Simulation summary

| Compound | Space group | Case | Theory | Remark | Result |
|---|---|---|---|---|---|
| BeZnGe2As4 | I-4, no. 82 | In_Ge defect (site 1 of 2), x_In = 25% | DFT (PBEsol) | - | calculated width of the largest electronic gap close to E_F 0.304 eV; calculated HOMO-LUMO gap 0.000 eV |
| ordered Cs2MgSn0.5Si0.5 | Amm2, no. 38 | - | HSE06 hybrid DFT | - | mean interatomic distance between tin and its 2 nearest neighbouring atoms 2.797 Å |
| NbMoSi | Pnma | (001) surface, 8.0 Å film | DFT (PBEsol) | - | specific surface energy 2.7 J/m² |
| perovskite CaCrO3(001) | - | 10.5 Å slab | DFT (PBEsol) | not the ground state | net spin moment 0.4 μB/atom |
| YTi3Pd12 | P4/mmm, no. 123 | Pd_Ti^0 defect (site 1 of 2), 32-atom host supercell | r2SCAN meta-GGA | - | average outward relaxation of the first-neighbor shell around the defect 0.030 Å; max. displacement of host atoms 0.114 Å |
| Ti2CuAl3 | P3m1, no. 156 | Pb_Al defect (site 2 of 3), x_Pb = 8.33% | r2SCAN-L | - | density of states within about 0.4 eV of the Fermi energy 0.749 states/eV per atom |
| MgNi2O4 | I4_1/amd, no. 141 | - | DFT-LDA | - | max. atomic spin moment m_s 0.723 μ_B |
| scheelite-type YVO4 | I41/a | Fe substituting for V, 1 in 4 | r2SCAN meta-GGA | - | net spin magnetisation per cell 2.998 μ_B; max. atomic spin moment m_s 2.301 μ_B |
| Ba3In5 | P6_3/mmc, no. 194 | Vac_Ba^0 defect (14-fold site), in the barium-rich limit, using a cell of 32 atoms | HSE06 hybrid DFT | doubtful: it includes the strain energy of another functional's geometry | formation energy 2.2 eV |
| BaRhCu2(11-20) | R3m, no. 160 | 6.4 Å slab | HSEsol+SOC | - | density of states within about 0.2 eV of the Fermi energy 0.374 states/eV per atom |
| Ni6MnFe5 | Cm, no. 8 | - | HSEsol | - | net spin moment 1.9 μB/atom |
| MgRh6Si4 | P-6m2 | neutral Si vacancy (9-fold site), 33-atom cell | r2SCAN meta-GGA | - | density of states within about 0.4 eV of the Fermi energy 0.503 states/eV per atom |
| ordered Cs0.5Rb0.5Na2As0.75P0.25 | Fmm2, no. 42 | - | SevenNet-0 (machine-learned potential) | doubtful: it relaxed to a cell whose proportions differ from the given one's by over 8% | ΔE_f -0.4 eV per atom |
| GaPbIO6(11-20) | P312, no. 149 | 5.2 Å slab | BLYP | - | valence band maximum below the vacuum level 6.0 eV |
| NaICl2(10-10) | P6_3/mmc, no. 194 | 7.6 Å slab | DFT (PBEsol) | - | calculated E_g (direct) 1.483 eV |
| Sr4SSe3 | P2/c | Cl substituting for Se (site 3 of 3), 1 in 12 | DFT (PBEsol) | - | calculated width of the largest electronic gap close to E_F 2.063 eV; calculated HOMO-LUMO gap 0.000 eV |